Within RPBE, a 2H-SiC(10-10) slab (5.3-Å-thick slab passivated with hydrogen) (remark: doubtful: it includes the strain energy of another functional's geometry) is found to have a surface energy relative to the bulk and H2 molecules of -0.027 J/m².
Within DFT (LDA), the (110) surface of Ge (Ia-3) (7.4 Å film, hydrogen-capped) (remark: doubtful: it includes the strain energy of another functional's geometry) is found to have a surface energy relative to the bulk and H2 molecules of 0.119 J/m².
a hexagonal SnGe(11-20) slab (P6$_{3}$mc) (8.6-Å-thick slab passivated with hydrogen) was studied in DFT-PBEsol, where its surface energy relative to the bulk and H2 molecules equals 0.412 J/m².
Within PET-OMAD-S (machine-learned potential), the (11-20) surface of Si3GeSn2 (P3m1) (8.2 Å film, hydrogen-capped) is found to have a surface energy relative to the bulk and H2 molecules of 0.086 J/m².